At the HSE level, a chromium substitutional on titanium (Cr$_{Ti}$) in rutile TiO$_2$ (charge 0, spin 1, about C2 symmetry, nucleus: Cr with 6 O at 1.76 to 2.08 Å, part of the defect and with the most spin) (remark: transition-metal guests' couplings missed their lab check; the orbital term is left out, and may be large) shows an isotropic ⁵³Cr hyperfine coupling a of 29.0 MHz and an axial ⁵³Cr hyperfine coupling b (A∥ = a + 2b) of -9.53 MHz.